Bi3Se3S (space group P21/m)
functional: r2SCAN+rVV10
mean net atomic charge of Bi from Bader analysis: 1.06 e
mean net atomic charge of Se from Bader analysis: -0.75 e
mean net atomic charge of S from Bader analysis: -0.93 e

C7H6ClNO5 (space group P2_1)
functional: r2SCAN+rVV10 shifted to the HSE06 gap
static refractive index n(0): 1.76
ion-clamped dielectric constant: 3.09
index of refraction at 589 nm: 1.80
static electronic birefringence: 0.457
refractive-index anisotropy at 589 nm: 0.500
νd: 26

ordered Mg0.5Zn0.5Ni2O4 (space group C2/m)
functional: HSE06 hybrid DFT
computed band-gap energy: 1.91 eV

AgSbOSe (space group P4/nmm)
functional: r2SCAN meta-GGA
mean atomic volume: 18.1 Å³/atom

Li2Mn3GaO8 (space group C2/m)
functional: r2SCAN+U
single-crystal elastic constant C46: 19.6 GPa

ScFe2Ge2 (space group I4/mmm)
functional: r2SCAN meta-GGA
N(EF): 0.37 per eV per atom

V3B4 (space group Immm)
functional: r2SCAN meta-GGA
V 3d orbital occupancy per atom: 3.9
occupied V 3d band centre relative to EF: -2.90 eV
B 2p orbital occupancy per atom: 2.6
occupied B 2p band centre relative to EF: -5.42 eV

YMgZn4 (space group P6/mmm)
functional: r2SCAN meta-GGA
width of the hyperbolic region: 0.00 eV
average interband contribution to Im(ε) in the 800–2500 nm range: 38

Cs2K2CdSb2 (space group R-3m)
functional: r2SCAN + spin-orbit coupling
spin splitting of the valence band: 0.00 meV
spin-splitting parameter α of the valence band: 0.00 eV Å
spin-orbit-induced spin splitting in the conduction band: 0.00 meV
conduction-band spin-splitting coefficient α: 0.00 eV Å

Fr4NpF10 (space group I4/m)
functional: r2SCAN meta-GGA
net magnetization: 0.07 μB per atom

Cs5Sb2Br2 (space group Cmce)
functional: r2SCAN+rVV10
mean net atomic charge of Cs from Bader analysis: 0.75 e
mean net atomic charge of Sb from Bader analysis: -1.02 e
mean net atomic charge of Br from Bader analysis: -0.84 e

C14H18Cl2N6O6Pd (space group P-1)
functional: r2SCAN + spin-orbit coupling
spin splitting of the valence band: 0.00 meV
spin-splitting parameter α of the valence band: 0.00 eV Å
spin-orbit-induced spin splitting in the conduction band: 0.00 meV
conduction-band spin-splitting coefficient α: 0.00 eV Å

Hf2NbGa2 (space group P4/mbm)
functional: r2SCAN meta-GGA
resistivity × MFP, worst axis: 17.8 ×10⁻¹⁶ Ω m²

BaRuPF (space group P4/nmm)
functional: r2SCAN meta-GGA
remark: metallic, and in good metals electrons carry most of the heat
B/G ratio: 1.96
longitudinal acoustic velocity: 4.93 km/s
shear sound velocity: 2.72 km/s
mean sound velocity vm: 3.03 km/s
Debye temperature: 335 K
glass limit of κ_lat: 0.80 W/(m K)

C28H20CoN8O12 (space group C2)
functional: r2SCAN+rVV10
nearest-neighbour C–H distance: 1.08 Å
nearest-neighbour O–N distance: 1.22 Å
nearest-neighbour C–O distance: 1.26 Å
nearest-neighbour C–N distance: 1.32 Å
shortest C–C bond length: 1.37 Å
nearest-neighbour Co–N distance: 2.03 Å

Sr2ZnAl4Si3 (space group P-4m2)
functional: r2SCAN meta-GGA
average interband contribution to Im(ε) in the 800–2500 nm range: 25